Calculated properties

Calculations on ordered Na0.5Li0.5BeSb (space group P-3m1, No. 164) (+3.6% uniaxial strain parallel to [11-20]) with DFT-PBEsol yield a strain-induced change in total energy of 7.561 meV/atom and an applied uniaxial stress (σ > 0 for tension) of 3.349 GPa.